Calculated properties

| crystal | space group | system | functional | remark | mean phonon relaxation rate due to defect scattering at 2 THz [ns⁻¹] | mean phonon relaxation rate due to defect scattering at 3 THz [ns⁻¹] | mean phonon relaxation rate due to defect scattering at 4 THz [ns⁻¹] | mean phonon relaxation rate due to defect scattering at 6 THz [ns⁻¹] | mean phonon relaxation rate due to defect scattering at 8 THz [ns⁻¹] | mean phonon relaxation rate due to defect scattering at 12 THz [ns⁻¹] |
|---|---|---|---|---|---|---|---|---|---|---|
| 3C-SiC | F-43m | Co on C's site, charge +1, Co relaxed off the site, like an interstitial beside a vacancy, no free-carrier scattering, 1e20 defects/cm³ | HSE06 (partly with r²SCAN force constants) + T-matrix and Boltzmann transport | the same calculation in r2SCAN missed its lab check on dopants that give free carriers; the defect's scattering is probably a little low; from a small supercell, whose images affect the defect strongly; rough, as a distortion around the defect is nearly unstable | 4.1 | 290 | 23 | 240 | 170 | 140 |